DFT results

compound & case & functional & remark & result \\
\hline
Si(110), with one H on each top Si atom & reaction Si-H* + SiMe3(NMe2) → Si-SiMe3* + HNMe2 (SiMe3(NMe2) = (dimethylamino)trimethylsilane), 1.25 nm² cell & rev-vdW-DF2//r2SCAN+rVV10 & r2SCAN+rVV10 missed its lab check on barriers; a higher saddle may lie on the way; the saddle covers only part of the step & reaction barrier from the adsorbed state 1.57 eV; transition-state energy referenced to the reactants at infinite separation 1.13 eV \\
low-cristobalite SiO$_{2}$(101) with 4.9 single silanol groups per square nanometre & reaction O-AlCl2* + H2O → O-AlCl(OH)* + HCl (co-reactant's ligand exchange; following O-H* + AlCl3 → O-AlCl2* + HCl; the grafted Al is bonded to one O and one OH of the surface), 1.63 nm² supercell & r2SCAN+rVV10 & this method missed its lab check on barriers; a higher saddle may lie on the way & energy barrier measured from the adsorbed state 1.11 eV; apparent barrier referenced to separated reactants 0.10 eV; activation energy of the reverse reaction starting from the adsorbed products 0.39 eV; overall energy barrier including desorption (largest rise from any state to a later one) 1.23 eV \\